According to r2SCAN meta-GGA, a neutral Ag vacancy in AgGaAl5 (space group P4/mmm) (28-atom cell) has a near-Fermi-level density of states (DOS, window half-width ≈ 0.4 eV) of 0.385 states/eV per atom.

At the r2SCAN meta-GGA level, a neutral I vacancy (V_I) (site 2 of 2) in RbK2LaI6 (space group R3) (30-atom supercell, referenced to the pure elements) shows an energy of formation of 3.69 eV.